amorphous InGaZnO4, O atom (neighbours Ga at 1.90 Å (which has 5 O), In at 2.09 Å (6 O), In at 2.10 Å (5 O); 2.55 Å from the defect) at an O vacancy (charge +2; the missing O was bonded to 2 In and 1 Zn; nearest metals Zn at 2.1 Å, In at 2.2 Å, In at 2.4 Å, Ga at 3.1 Å and Ga at 3.4 Å); r²SCAN (remark: not checked against measurements; a learned potential made the glass; without the cell's charged background, about 0.2 eV higher per unit of positive charge; with the core hole its sign may differ); O 1s binding energy shift without final-state effects, relative to the O average in the defect-free film: -0.04 eV; initial-state O 1s core-level shift (CLS) from the same atom's binding energy in the pristine structure: 0.75 eV